{"compound": "Cd3GaLa4", "space_group": "R-3m", "system": "on the lattice of La4Zn3Ga", "method": "HSE06", "calculated band gap [eV]": 0.00}
{"compound": "CuMo7", "space_group": "P4/mmm", "system": "on the lattice of Mo7Ag", "method": "PBEsol", "calculated band gap [eV]": 0.00}